First-principles data

antipolar Pbca-Hf<sub>0.5</sub>Zr<sub>0.5</sub>O<sub>2</sub> with 6.25% of the host cations replaced by silver and 4.69% of the oxygen sites left vacant to compensate, stress-free, one quasi-random Hf15Zr15Ag2O61 cell | r²SCAN+rVV10 | cell volume divided by the number of cation sites 33.47 Å^3